Simulation summary

- MgZn4O8 (space group F-43m): DFT (LDA) (remark: doubtful: it includes the strain energy of another functional's geometry) formation energy per atom -1.0 eV atom⁻¹
- CuPSe2 (space group R3m): SevenNet-0 (machine-learned potential) average volume per atom 23 Å3/atom